Calculated properties

BaSr3Ge2As4 (space group P21)
functional: HSEsol
remark: doubtful: it includes the strain energy of another functional's geometry
mixing enthalpy with respect to P21/c Ba2GeAs2 and P21/c Sr2GeAs2: 4.414 meV/atom